Calculated properties

DFT-r2SCAN gives cubic WCaSr2O6 a nearest neighbours (W–O) of 1.91 Å, a nearest neighbours (Ca–O) of 2.22 Å and a nearest neighbours (Sr–O) of 2.93 Å. r²SCAN+rVV10 gives YLaBr6 (C2/m) a nearest neighbours (Y–Br) of 2.78 Å and a nearest neighbours (La–Br) of 2.92 Å. r²SCAN+rVV10 gives C12H7BrN2O2S (P-1) a nearest neighbours (C–H) of 1.08 Å, a nearest neighbours (C–O) of 1.21 Å, a nearest neighbours (C–N) of 1.30 Å, a nearest neighbours (C–C) of 1.37 Å, a nearest neighbours (C–S) of 1.72 Å and a nearest neighbours (C–Br) of 1.87 Å. DFT-r2SCAN predicts that CoNi2Si (P21/m) has a nearest neighbours (Co–Si) of 2.31 Å and a nearest neighbours (Ni–Si) of 2.31 Å.